DFT results

According to GGA-PBE, S substituting for Se in CuSe2 in Pnnm (25% S) has a lattice constant a of 4.981 Å, a lattice constant b of 6.154 Å, a lattice constant c of 3.762 Å, a mean distance from the doped site to its 4 nearest neighbours of 2.416 Å and a change in volume per atom of -4.048 %.
At the PET-OMat-S (machine-learned potential) level, a neutral vanadium-site vacancy in Nb2VN3 in P-6m2 (24-atom cell, μ_i = μ_i(pure element)) shows a formation energy of 3.8 eV.